{"formula": "monoclinic CaGa4O7", "sg": "C2/c", "case": "temperature: 300", "xc": "Boltzmann equation in PBEsol", "average lattice thermal conductivity at 300 K from the Boltzmann transport equation (PBEsol) [W m⁻¹ K⁻¹]": 5.64, "lowest directional κL at 300 K from the PBEsol phonon Boltzmann transport equation [W m⁻¹ K⁻¹]": 4.58, "PBEsol-BTE phonon thermal conductivity anisotropy factor (maximum/minimum) at T = 300 K": 1.65, "PBEsol-BTE average phonon linewidth normalized by frequency at 300 K [%]": 1.58, "coherence fraction κC/κL at 300 K (PBEsol, BTE) [%]": 9.15}
{"formula": "monoclinic Sr2GeO4 (strontium orthogermanate)", "sg": "P21/c", "case": "temperature: 300", "xc": "Boltzmann equation in PBEsol", "average lattice thermal conductivity at 300 K from the Boltzmann transport equation (PBEsol) [W m⁻¹ K⁻¹]": 1.81, "lowest directional κL at 300 K from the PBEsol phonon Boltzmann transport equation [W m⁻¹ K⁻¹]": 1.54, "PBEsol-BTE phonon thermal conductivity anisotropy factor (maximum/minimum) at T = 300 K": 1.46, "PBEsol-BTE average phonon linewidth normalized by frequency at 300 K [%]": 3.86, "coherence fraction κC/κL at 300 K (PBEsol, BTE) [%]": 26.72}
{"formula": "tetragonal Au2BaO4", "sg": "I41/a", "case": "temperature: 300", "xc": "Boltzmann equation in PBEsol", "average lattice thermal conductivity at 300 K from the Boltzmann transport equation (PBEsol) [W m⁻¹ K⁻¹]": 10.35, "lowest directional κL at 300 K from the PBEsol phonon Boltzmann transport equation [W m⁻¹ K⁻¹]": 9.57, "PBEsol-BTE phonon thermal conductivity anisotropy factor (maximum/minimum) at T = 300 K": 1.25, "PBEsol-BTE average phonon linewidth normalized by frequency at 300 K [%]": 1.81, "coherence fraction κC/κL at 300 K (PBEsol, BTE) [%]": 2.30}
{"formula": "rhombohedral O3SiZr", "sg": "R-3", "case": "temperature: 300", "xc": "Boltzmann equation in PBEsol", "average lattice thermal conductivity at 300 K from the Boltzmann transport equation (PBEsol) [W m⁻¹ K⁻¹]": 7.22, "lowest directional κL at 300 K from the PBEsol phonon Boltzmann transport equation [W m⁻¹ K⁻¹]": 7.17, "PBEsol-BTE phonon thermal conductivity anisotropy factor (maximum/minimum) at T = 300 K": 1.01, "PBEsol-BTE average phonon linewidth normalized by frequency at 300 K [%]": 1.86, "coherence fraction κC/κL at 300 K (PBEsol, BTE) [%]": 4.59}
{"formula": "trigonal Na6OTe2", "sg": "P-3m1", "case": "temperature: 300, grain: 20", "xc": "Boltzmann equation in PBEsol", "average lattice thermal conductivity at 300 K from the Boltzmann transport equation (PBEsol) [W m⁻¹ K⁻¹]": 0.98, "lowest directional κL at 300 K from the PBEsol phonon Boltzmann transport equation [W m⁻¹ K⁻¹]": 0.91, "PBEsol-BTE phonon thermal conductivity anisotropy factor (maximum/minimum) at T = 300 K": 1.23, "PBEsol-BTE average phonon linewidth normalized by frequency at 300 K [%]": 6.35, "coherence fraction κC/κL at 300 K (PBEsol, BTE) [%]": 21.30, "mean phonon thermal conductivity κph at 300 K and 20 nm grain size from the Boltzmann transport equation with PBEsol force constants [W m⁻¹ K⁻¹]": 0.719}
{"formula": "zinc-blende boron phosphide", "case": "temperature: 300", "xc": "Boltzmann equation in PBEsol", "average lattice thermal conductivity at 300 K from the Boltzmann transport equation (PBEsol) [W m⁻¹ K⁻¹]": 502.27, "lowest directional κL at 300 K from the PBEsol phonon Boltzmann transport equation [W m⁻¹ K⁻¹]": 502.27, "PBEsol-BTE phonon thermal conductivity anisotropy factor (maximum/minimum) at T = 300 K": 1.00, "PBEsol-BTE average phonon linewidth normalized by frequency at 300 K [%]": 0.16, "coherence fraction κC/κL at 300 K (PBEsol, BTE) [%]": 0.12, "experimental value": "thermal conductivity = 540 W/(m K)"}
{"formula": "tetragonal BeTe2Zn", "sg": "P-4m2", "case": "temperature: 300", "xc": "Boltzmann equation in PBEsol", "average lattice thermal conductivity at 300 K from the Boltzmann transport equation (PBEsol) [W m⁻¹ K⁻¹]": 21.15, "lowest directional κL at 300 K from the PBEsol phonon Boltzmann transport equation [W m⁻¹ K⁻¹]": 18.26, "PBEsol-BTE phonon thermal conductivity anisotropy factor (maximum/minimum) at T = 300 K": 1.24, "PBEsol-BTE average phonon linewidth normalized by frequency at 300 K [%]": 0.53, "coherence fraction κC/κL at 300 K (PBEsol, BTE) [%]": 0.18}
{"formula": "MgCr2O4", "sg": "Fd-3m", "case": "temperature: 300", "xc": "Boltzmann equation in PBEsol", "remark": "without scattering by spins", "average lattice thermal conductivity at 300 K from the Boltzmann transport equation (PBEsol) [W m⁻¹ K⁻¹]": 35.10, "lowest directional κL at 300 K from the PBEsol phonon Boltzmann transport equation [W m⁻¹ K⁻¹]": 35.10, "PBEsol-BTE phonon thermal conductivity anisotropy factor (maximum/minimum) at T = 300 K": 1.00}
{"formula": "rhombohedral F6PdZn", "sg": "R-3", "case": "temperature: 300", "xc": "Boltzmann equation in PBEsol", "average lattice thermal conductivity at 300 K from the Boltzmann transport equation (PBEsol) [W m⁻¹ K⁻¹]": 6.08, "lowest directional κL at 300 K from the PBEsol phonon Boltzmann transport equation [W m⁻¹ K⁻¹]": 5.36, "PBEsol-BTE phonon thermal conductivity anisotropy factor (maximum/minimum) at T = 300 K": 1.41, "PBEsol-BTE average phonon linewidth normalized by frequency at 300 K [%]": 3.20, "coherence fraction κC/κL at 300 K (PBEsol, BTE) [%]": 5.00}
{"formula": "zircon-type lutetium orthovanadate", "sg": "I41/amd", "case": "temperature: 300, grain: 20", "xc": "Boltzmann equation in PBEsol", "average lattice thermal conductivity at 300 K from the Boltzmann transport equation (PBEsol) [W m⁻¹ K⁻¹]": 6.19, "lowest directional κL at 300 K from the PBEsol phonon Boltzmann transport equation [W m⁻¹ K⁻¹]": 5.76, "PBEsol-BTE phonon thermal conductivity anisotropy factor (maximum/minimum) at T = 300 K": 1.22, "PBEsol-BTE average phonon linewidth normalized by frequency at 300 K [%]": 2.61, "coherence fraction κC/κL at 300 K (PBEsol, BTE) [%]": 5.97, "mean phonon thermal conductivity κph at 300 K and 20 nm grain size from the Boltzmann transport equation with PBEsol force constants [W m⁻¹ K⁻¹]": 3.07, "experimental value": "thermal conductivity = 9.77 W/(m K) (zircon type, along c)"}
{"formula": "AgAlTe2", "sg": "I-42d", "case": "temperature: 300", "xc": "Boltzmann equation in PBEsol", "average lattice thermal conductivity at 300 K from the Boltzmann transport equation (PBEsol) [W m⁻¹ K⁻¹]": 2.14, "lowest directional κL at 300 K from the PBEsol phonon Boltzmann transport equation [W m⁻¹ K⁻¹]": 2.04, "PBEsol-BTE phonon thermal conductivity anisotropy factor (maximum/minimum) at T = 300 K": 1.07, "PBEsol-BTE average phonon linewidth normalized by frequency at 300 K [%]": 2.31, "coherence fraction κC/κL at 300 K (PBEsol, BTE) [%]": 3.79}
{"formula": "tetragonal ordered Mg0.5Cd0.5SnP2", "sg": "I-4", "case": "temperature: 300", "xc": "Boltzmann equation in PBEsol", "average lattice thermal conductivity at 300 K from the Boltzmann transport equation (PBEsol) [W m⁻¹ K⁻¹]": 12.76, "lowest directional κL at 300 K from the PBEsol phonon Boltzmann transport equation [W m⁻¹ K⁻¹]": 12.70, "PBEsol-BTE phonon thermal conductivity anisotropy factor (maximum/minimum) at T = 300 K": 1.01, "PBEsol-BTE average phonon linewidth normalized by frequency at 300 K [%]": 0.62, "coherence fraction κC/κL at 300 K (PBEsol, BTE) [%]": 0.42}
{"formula": "monoclinic Hg2MgTe3", "sg": "Cc", "case": "temperature: 300", "xc": "Boltzmann equation in PBEsol", "average lattice thermal conductivity at 300 K from the Boltzmann transport equation (PBEsol) [W m⁻¹ K⁻¹]": 0.72, "lowest directional κL at 300 K from the PBEsol phonon Boltzmann transport equation [W m⁻¹ K⁻¹]": 0.585, "PBEsol-BTE phonon thermal conductivity anisotropy factor (maximum/minimum) at T = 300 K": 1.38, "PBEsol-BTE average phonon linewidth normalized by frequency at 300 K [%]": 5.11}
{"formula": "kesterite Ag2SnTe4Zn", "case": "temperature: 300", "xc": "Boltzmann equation in PBEsol", "remark": "without scattering by electrons", "average lattice thermal conductivity at 300 K from the Boltzmann transport equation (PBEsol) [W m⁻¹ K⁻¹]": 2.26, "lowest directional κL at 300 K from the PBEsol phonon Boltzmann transport equation [W m⁻¹ K⁻¹]": 2.22, "PBEsol-BTE phonon thermal conductivity anisotropy factor (maximum/minimum) at T = 300 K": 1.02}
{"formula": "cubic PtSeSn", "sg": "P213", "case": "temperature: 300, grain: 20", "xc": "Boltzmann equation in PBEsol", "average lattice thermal conductivity at 300 K from the Boltzmann transport equation (PBEsol) [W m⁻¹ K⁻¹]": 12.63, "lowest directional κL at 300 K from the PBEsol phonon Boltzmann transport equation [W m⁻¹ K⁻¹]": 12.63, "PBEsol-BTE phonon thermal conductivity anisotropy factor (maximum/minimum) at T = 300 K": 1.00, "PBEsol-BTE average phonon linewidth normalized by frequency at 300 K [%]": 0.41, "coherence fraction κC/κL at 300 K (PBEsol, BTE) [%]": 0.69, "mean phonon thermal conductivity κph at 300 K and 20 nm grain size from the Boltzmann transport equation with PBEsol force constants [W m⁻¹ K⁻¹]": 2.49}
{"formula": "trigonal Mg2Sb2Sr", "sg": "P-3m1", "case": "temperature: 300, grain: 20", "xc": "Boltzmann equation in PBEsol", "average lattice thermal conductivity at 300 K from the Boltzmann transport equation (PBEsol) [W m⁻¹ K⁻¹]": 6.41, "lowest directional κL at 300 K from the PBEsol phonon Boltzmann transport equation [W m⁻¹ K⁻¹]": 6.29, "PBEsol-BTE phonon thermal conductivity anisotropy factor (maximum/minimum) at T = 300 K": 1.03, "PBEsol-BTE average phonon linewidth normalized by frequency at 300 K [%]": 1.05, "coherence fraction κC/κL at 300 K (PBEsol, BTE) [%]": 1.17, "mean phonon thermal conductivity κph at 300 K and 20 nm grain size from the Boltzmann transport equation with PBEsol force constants [W m⁻¹ K⁻¹]": 2.47}